Calculated properties

Compound, Symmetry, Case, Functional, Remark, Result
rhodium, Fm-3m, "cleavage along the (211) plane, split where the atomic layer spacing is 0.78 Å", r²SCAN, r2SCAN probably overstates the clean faces' magnetism, energy per unit area to pull the two half-crystals rigidly apart by 1.05 Å 2.862 J/m^2; energy per unit area to pull the two half-crystals rigidly apart by 1.4 Å 3.647 J/m^2; energy per unit area to pull the two half-crystals rigidly apart by 1.9 Å 4.409 J/m^2; energy per unit area to pull the two half-crystals rigidly apart by 2.6 Å 4.976 J/m^2; energy per unit area to pull the two half-crystals rigidly apart by 3.6 Å 5.269 J/m^2; unrelaxed cleavage energy at full separation 5.357 J/m^2
molybdenum, Im-3m, "(100) cleavage through a layer of substitutional Zr on Mo sites, zirconium sheet concentration 2.52/nm², equivalent to 1 in every 4 primitive planar cells, neutral supercell, split at an interlayer distance of 1.58 Å", r²SCAN, r2SCAN probably overstates the clean faces' magnetism, unrelaxed cleavage energy at full separation 7.092 J/m^2